First-principles data

Within DFT-r2SCAN, a-Cu–Y (74 at.% Cu and 26 at.% Y) (remark: a learned potential made the glass; this method failed its lab check) is found to have a thermal conductivity κ at 600 K of 12.9 W/m·K.
glassy Hf0.67Si0.14Ba0.13Al0.06Ox was studied in r²SCAN+rVV10 (remark: a learned potential made the glass; this method failed its lab check; its conductivities tend to be low), where its vibrational thermal conductivity at 100 K in the Allen–Feldman model equals 0.336 W/m·K, its vibrational thermal conductivity at 150 K in the Allen–Feldman model equals 0.454 W/m·K, its vibrational thermal conductivity at 200 K in the Allen–Feldman model equals 0.543 W/m·K, its vibrational thermal conductivity at 250 K in the Allen–Feldman model equals 0.610 W/m·K, its vibrational thermal conductivity at 400 K in the Allen–Feldman model equals 0.719 W/m·K and its vibrational thermal conductivity at 500 K in the Allen–Feldman model equals 0.753 W/m·K.